Simulation summary

* InGaTeS5 (space group P1): MACE-MPA-0 (machine-learned potential) average volume per atom 29.1 Å3/atom
* cubic TiS2 (space group Fd-3m): r²SCAN a 9.813 angstrom, ρ_calc 3.148 g/cm³, mean nearest-neighbour (NN) spacing 2.428 angstrom; vs experimental value: TiS2 (hexagonal, P-3m1): density = 3.22 g/cm³
* beta-SrGeP₂O₈, -2.4% biaxial strain parallel to (001): DD-r²SCANH calculated energy band gap 8.82 eV
* cubic Ta (space group Im3̄m): OFR2 average DOS within approximately ±0.2 eV of the Fermi level 1.341 states/eV per atom, mean Fermi velocity ⟨v_F⟩ 5.934 10⁵ m/s, ΔE (vs. Pm3̄n phase) -24.50 meV/atom
* orthorhombic Ba₃BiAs₄ (space group Immm), uniaxial strain ∥ [001]: +0.75%: rVV10 average volume per atom 34.6 Å3/atom
* trigonal HfNbPtS₆ (space group P3m1), biaxially strained by -4.5% in the (0001) plane, cell otherwise fixed: r²SCAN+D3(BJ) average DOS within approximately ±0.2 eV of the Fermi level 0.246 states/eV per atom, elastic strain energy 59.37 meV/atom, half-trace of the in-plane stress tensor (compression negative) -11.24 GPa
* monoclinic LiScTaCoCu₂Al₃ (space group Pm), biaxially strained by +1.6% in the (001) plane, cell otherwise fixed: GGA-PBEsol average DOS within approximately ±0.2 eV of the Fermi level 0.725 states/eV per atom, elastic strain energy 5.408 meV/atom, half-trace of the in-plane stress tensor (compression negative) 3.425 GPa
* rhombohedral SrB₂PbO₆ (space group R3̄): BLYP conduction-band effective mass 0.98 m0